Calculated properties

When the (100) RhSrGe<sub>3</sub> surface (I4mm, no. 107) is calculated with r2SCAN meta-GGA, the work function is 3.79 eV. We ran r2SCAN meta-GGA on the (001) ordered Hf<sub>0.5</sub>Ti<sub>0.5</sub>GeS surface (P4/nmm, no. 129) and found that its work function is 4.61 eV. We ran r2SCAN meta-GGA on the (100) AlIr<sub>2</sub>Li surface (Fm-3m, no. 225) and found that its work function is 3.68 eV. We ran r2SCAN meta-GGA on the (110) GaZrIr<sub>2</sub> surface (Fm-3m, no. 225) and found that its work function is 4.29 eV. When the (221) AuCu3-type Sn<sub>3</sub>Th surface is calculated with DFT (PBE), the work function is 3.81 eV. When the (11-20) SrSi<sub>2</sub> surface (P-3m1, no. 164) is calculated with DFT (PBE), the work function is 3.40 eV. When the (211) Heusler AlZrPd<sub>2</sub> surface is calculated with r2SCAN meta-GGA, the work function is 3.85 eV. When the (110) Heusler AlZrCu<sub>2</sub> surface is calculated with r2SCAN meta-GGA, the work function is 4.38 eV.